DFT results

Crystal & Space group & Case & Method & Remark & Result \\
\hline
hydroxylated m-HfO2(-111), OH_t = 2.3 nm⁻² and OH_br = 2.3 nm⁻² (t = terminal, br = bridging) & - & reaction O-H* + Ta(NtBu)(NEt2)3 → O-Ta(NtBu)(NEt2)2* + HNEt2 (first ligand exchange), A = 1.31 nm² per surface cell & transition-state theory on rev-vdW-DF2//r2SCAN+rVV10 & r2SCAN+rVV10 missed its lab check on barriers; the products lie above the transition state & log k (base 10, s⁻¹) referenced to the adsorbed state, T = 100 °C 11.0; log k (base 10, s⁻¹) referenced to the adsorbed state, T = 200 °C 11.3; log k (base 10, s⁻¹) referenced to the adsorbed state, T = 300 °C 11.4; log k (base 10, s⁻¹) referenced to the adsorbed state, T = 400 °C 11.5 \\
aqueous [WO2F3(H2O)]⁻ & - & distorted octahedral, singlet & ωB97M-V/SMD//B3LYP-D4 with no outer waters & - & smallest Wiberg bond order among the W–F bonds 0.47; largest WBI among the W–F bonds 0.59; lowest W–oxo Wiberg bond index 1.60; maximum W–O(oxo) Wiberg bond index (WBI) 1.68; W–OH₂ bond order (Wiberg) 0.19 \\
clean Ru(0001) & - & reaction AlMe3 → C3H8Al* + H* (by C-H scission; AlMe3 = trimethylaluminium) at a full inhibitor layer of bis(dimethylamino)dimethylsilane (bound by SiMe2(NMe2)2 → SiC6H17N2* + ½ H2; 1.9 per nm²), at a gas pressure of 10 Pa, in a 1.57 nm² simulation cell & transition-state theory on r2SCAN+rVV10 & not checked against measurements; an unconfirmed saddle; assumes that the H is carried off; other bonds change too; the inhibitors move aside, over an unknown barrier; with estimated vibrations & log10 of the site-normalized net reaction rate in s⁻¹ at 150 °C, with competing channels neglected 4.5; log10 of the site-normalized net reaction rate in s⁻¹ at 250 °C, with competing channels neglected 4.4; log10 of the site-normalized net reaction rate in s⁻¹ at 350 °C, with competing channels neglected 4.4 \\
reaction 3 Rh(Me-amd)(CO)2(g) + 4/3 Si3H8(g) → Rh3Si4(s) + 3/2 CH3CHNCH3(g) + 3/2 CH3NCCH2(g) + 3 HCN(g) + 6 CO(g) + 25/3 H2(g) & - & Me-amd: N,N'-dimethylacetamidinate & RPBE//rev-vdW-DF2 & this method missed its lab check, putting depositions too far uphill & ΔEel for the reaction 5.14 eV; free energy of reaction, ΔGr, at 200 °C and a partial pressure of 1 bar for each gas -6.29 eV; free energy of reaction, ΔGr, at 300 °C and a partial pressure of 1 bar for each gas -8.33 eV; free energy of reaction, ΔGr, at 400 °C and a partial pressure of 1 bar for each gas -10.38 eV \\
F interstitial in amorphous In-Ga-Zn-O (In:Ga:Zn = 2:1:3) & - & fluoride site at q = -1, F–In bond lengths 2.15, 2.17 and 2.62 Å, EF at the CBM, referenced to ½F2 & DD-PBE0 & a learned potential made the glass; not checked against measurements; one site in one model & formation energy at charge -1 -3.79 eV \\
NH2/NH-terminated β-Si3N4(0001) with 6.0 NH2 nm⁻² and 6.0 NH nm⁻² & - & C atom (in C4H11NSi; bonded to 2 H, N and C) of the adsorbed product of the step N-SiH2(NEt2)* + H → N-SiH2(NEtCHMe)* + H2 (earlier: SiH2(NEt2)2 binds at N-H and loses NEt2 as HNEt2), at a coverage of 0.67/nm² & r2SCAN ΔSCF on r2SCAN+rVV10 geometries & not checked against measurements; the product may have lower forms & core-level C 1s binding-energy shift (relative to C bonded to 2 H, N and C in gaseous SiH2(NEt2)2) -1.13 eV; initial-state part of the C 1s shift (relative to C bonded to 2 H, N and C in gaseous SiH2(NEt2)2) -0.23 eV; final-state (screening) part of the C 1s shift (relative to C bonded to 2 H, N and C in gaseous SiH2(NEt2)2) -0.90 eV \\
*HCHO → *CH2 + *O on the Al/Ni-terminated NiAl(110) facet & - & - & rev-vdW-DF2 & this method missed its lab check & transition-state energy relative to the adsorbed reactant 0.68 eV; ETS − E(gas-phase reactant) -0.53 eV \\
O at the Σ13 (431) symmetric tilt boundary with a [-111] tilt axis in bcc molybdenum & - & GB solute coverage = 0.99 atoms nm⁻² & RPBE & the same calculation in r2SCAN missed its lab check & ΔE_seg of the lowest-energy segregation site vs. the most stable bulk Mo site (negative = favourable) -2.06 eV \\
gas-phase reaction MoOF4 + SiF(OSiH3)3 → Mo(OSi(OSiH3)3)F5 & - & second reactant: a molecular model of a fluoride; surface modeled: silica & PBE0-D3(BJ)//ωB97X-D3(BJ) (ωB97X-V for some structures) & not checked against measurements & enthalpic barrier at 298 K from infinitely separated reactants along the singlet reaction path 117.2 kJ mol⁻¹ \\
clean Pt(111) & - & reaction Ru(C6H6)(chd) → C12H13Ru* + H* (by C-H scission; Ru(C6H6)(chd) = (benzene)(1,3-cyclohexadiene)ruthenium), A = 1.07 nm² per cell & r2SCAN+rVV10 & this method missed its lab check on barriers; a lower, reacted state exists; its electronic state is in doubt; the saddle may be that of another motion & activation energy from the adsorbed state 0.54 eV \\
Ba2Bi & I4/mmm, No. 139 & at the r2SCAN equilibrium geometry & HSE & without dispersion, so weakly bound layers or chains may lie too far apart & specific Sharvin conductance, (001) plane 0.0277 ×10¹⁵ S/m²; specific Sharvin conductance, (100) plane 0.150 ×10¹⁵ S/m²; specific Sharvin conductance, (110) plane 0.137 ×10¹⁵ S/m²; specific Sharvin conductance, (101) plane 0.144 ×10¹⁵ S/m²; specific Sharvin conductance, (111) plane 0.135 ×10¹⁵ S/m² \\
BN & F-43m, No. 216 & substitutional arsenic impurity at the boron site & DD-RSH-CAM & - & nearest-neighbour distance dNN of As (neighbour: N), charge +2 1.72 angstrom; off-center displacement of As (charge state +2) 0.00 angstrom; nearest-neighbour distance dNN of As (neighbour: N), charge +1 1.76 angstrom; off-center displacement of As (charge state +1) 0.21 angstrom; nearest-neighbour distance dNN of As (neighbour: N), charge 0 1.79 angstrom; off-center displacement of As (charge state 0) 0.36 angstrom \\
C & Fd-3m & Y on C's site & HSE & not converged with the cell's size; not checked against measurements & emission FWHM at room temperature for electron capture in charge state 0 0.40 eV \\
diamond cubic Si & - & substitutional germanium next to an interstitial carbon atom, charge +1, Cs symmetry, local vibrational mode: the highest of 2 & RPBE at r2SCAN's lattice & - & harmonic vibrational frequency (64-site supercell, single k-point) 883 cm^-1 \\
cyclo[C(CH2CH3)(SiI2)CHCHCHCH] on Ni-terminated δ-Ni2Si(100) (axes b < a < c) & - & - & rev-vdW-DF2 & some starts fell apart, so it may be short-lived & longest Si-I bond length in the adsorbate 2.77 angstrom \\
non-crystalline RuO2 skin on Ru(0001) carrying 3.8 OH groups per nm² (native oxide of ruthenium, modelled) & - & reaction Hf(NMe2)4 → C8H23HfN4* + H* (by C-H scission; Hf(NMe2)4 = tetrakis(dimethylamido)hafnium) at a full inhibitor layer of acetic acid (bound by AcOH + OH* → C2H3O2* + H2O; 3.8 per nm²), at a gas pressure of 10 Pa, in a 1.57 nm² simulation cell & transition-state theory on r2SCAN+rVV10 & not checked against measurements; a product has no bond to the surface, and might desorb; one patch of a glass that a learned potential made; the product can fall back, so it assumes a further step that takes 1 s; with estimated vibrations & log10 of the site-normalized net reaction rate in s⁻¹ at 150 °C, with competing channels neglected -7.8; log10 of the site-normalized net reaction rate in s⁻¹ at 250 °C, with competing channels neglected -9.8; log10 of the site-normalized net reaction rate in s⁻¹ at 350 °C, with competing channels neglected -11.2 \\
(La,Si):ZrO2, tetragonal P42/nmc, 12.5% La plus 6.25% Si cation-site substitution with compensating vacancies on 3.12% of O sites & - & σ = 0, single SQS configuration, Zr26La4Si2O62 & HSE06 on r2SCAN+rVV10 geometries & not checked against measurements; the polar phase is strongly distorted; the tetragonal cell is distorted, and is tetragonal only on average & offset of the highest occupied level from that of the polar Pca2_1 phase, aligned at the anions -0.04 eV; CBM relative to the polar Pca21 phase's CBM, anion-aligned 0.05 eV \\
non-crystalline In–Ga–Zn oxide with [In]:[Ga]:[Zn] = 1:1:4 & - & O atom (bonded to 1 In and 3 Zn; 3.32 Å from the defect) at interstitial H (charge -1; as a hydroxyl; nearest metals Zn at 2.2 Å, Zn at 2.7 Å, In at 2.7 Å, Zn at 2.7 Å and Zn at 2.8 Å) & LAK on r2SCAN geometries & such values missed their lab check; a learned potential made the glass; it may ionize in a larger cell; metals trap two of the electrons, and in HSE06 such forms are almost never as stable as charge +1 & C_Q (e²qQ/h) of ¹⁷O 2.86 MHz \\
dissociative electron capture by gaseous WHF3 to give WF3⁻ and atomic hydrogen & - & - & CCSD(T)//ωB97X-D3(BJ) & not checked against measurements & thermochemical reaction threshold ΔE(0 K) 1.52 eV \\
gas-phase dissociation MoCp(NH2)2⁺ → MoCp(NH2) + NH2⁺ & - & - & ωB97M-V//ωB97X-D3(BJ) & not checked against measurements; a ground state's spin is unsure & ΔE of dissociation at 0 K 8.30 eV \\
HfO4Zr & Pc, No. 7 & missing hafnium atom, polar orthorhombic phase, Hf and Zr in alternate (001) planes, charge -3, spin 1/2, about C1 symmetry, nucleus: Zr with 7 O at 2.03 to 2.31 Å, 4.14 Å from the atom with the most spin & PBEsol on HSE06 geometries & this charge is never the stable one; the isotropic part is numerically unsure by about 3 MHz; the isotropic part lacks core polarization & ⁹¹Zr Fermi contact term A_iso -17.0 MHz \\
non-crystalline In–Ga–Zn oxide with [In]:[Ga]:[Zn] = 3:1:2 & - & Zn atom (bonded to 5 O at 1.96 to 2.21 Å), quenched sample no. 4, free of defects & LAK on r2SCAN geometries & such values missed their lab check; a learned potential made the glass & ⁶⁷Zn quadrupole coupling C_Q (eQV_zz/h) -20.8 MHz \\
RuAl(110)/TiN(111) CSL heterointerface (Ti-terminated TiN) with interstitial F & - & one impurity atom per 1.64 nm², near-coincidence match of 13:21 surface cells, in-plane rotation 11.3°, misfit accommodated by straining TiN 1.7% and -1.2% & GGA-PBEsol & the same calculation in r2SCAN missed its lab check; an idealized interface, with no sites tried inside the TiN; the conductor would break within itself first & solute-induced change in the work of separation per solute atom in the Rice-Wang model, solute on the RuAl side after fracture (negative = embrittling) -1.48 eV \\
free pair of neutral nitrogen and yttrium atoms & - & CM-frame energies, classical scattering off the repulsive wall of the lowest electronic state found & scalar-relativistic CCSD(T) & not checked against measurements & momentum-transfer cross section at 100 eV 2.54 Å²; momentum-transfer cross section at 300 eV 1.54 Å²; momentum-transfer cross section at 1000 eV 0.724 Å²; momentum-transfer cross section at 3000 eV 0.318 Å² \\
4H-CSi & - & substitutional beryllium impurity at the carbon site, C site with quasi-cubic stacking, spin magnetic moments of 0 μB in the +2 charge state and 1 μB in the +1 charge state, with the +1 state in a metastable atomic configuration & HSE & it has rearranged away from the named sites; one charge is never the lowest (negative U); from an extrapolated curve; such barriers missed their lab check, and real ones can be far lower & classical electron capture barrier at charge +2 from the configuration coordinate diagram 1.08 eV \\
α-Al2O3 & - & oxygen self-interstitial, charge +2, spin 1, about C1 symmetry, nucleus: O with 4 Al at 1.87 to 2.03 Å, 2.29 Å from the atom with the most spin & r2SCAN on HSE06 geometries & a lower, rearranged state exists; the ground state is unsure & quadrupolar coupling constant χ of oxygen-17 1.53 MHz; site spin magnetisation (Voronoi-cell integration) 0.092 electrons \\
*PF2 → *PF + *F on the Al/Rh-terminated RhAl(110) facet & - & - & rev-vdW-DF2 & this method missed its lab check; the saddle has no imaginary mode on a rigid slab & transition-state energy relative to the adsorbed reactant 0.33 eV \\
SiGe oxide etching by acid hydrolysis with H3O⁺(aq) (cluster Ge(OH)3-OSiH3, Ge-O bond broken) & - & associative attack at 1 molar etchant, with 3 more water molecules included explicitly & r2SCAN-D4/SMD//B3LYP-D4 & this method missed its lab check; the change with temperature is unreliable; probably too high, as the hydronium must stay beside the bond & log10 of the pseudo-first-order Eyring rate constant per bond in s⁻¹ at 80 °C and 1 mol/L etchant 3.1; log10 of the pseudo-first-order Eyring rate constant per bond in s⁻¹ at 160 °C and 1 mol/L etchant 3.0 \\
a-SiO2 with OH coverage of 4.1 nm⁻² & - & Cl atom (in a molecule with no bond to the surface; bonded to Si; one of 6 alike) of intact adsorbed Si2Cl6, at a coverage of 0.69/nm² & PBEsol ΔSCF on r2SCAN+rVV10 geometries & not checked against measurements; one small patch, and a learned potential made the glass; the surface is metastable, as it has a lower form & Cl 2p3/2 CLS vs. Si-bonded Cl in gas-phase Si2Cl6 -0.65 eV \\
AlH* on Al-terminated RuAl(100) & - & - & r2SCAN+rVV10//rev-vdW-DF2 & the same calculation in rev-vdW-DF2 missed its lab check & formation energy referenced to solid aluminum and H2 gas 0.44 eV \\
rs-GaN with 8.33 cation% Zn and 8.33 cation% Si & - & σ = 0, single SQS configuration, Ga40Zn4Si4N48 & HSE06 on r2SCAN+rVV10 geometries & not checked against measurements & VBM relative to wurtzite, aligned at the anions -0.04 eV; ΔCBM vs. wurtzite, anion alignment -0.98 eV \\
gaseous GaMe(SH)⁻ & - & singlet, anion of: methyl(sulfanyl)gallium & ωB97X-D3(BJ) & - & ZPVE 1.176 eV; ω_min (harmonic) 62 cm^-1; maximum harmonic vibrational wavenumber 3086 cm^-1 \\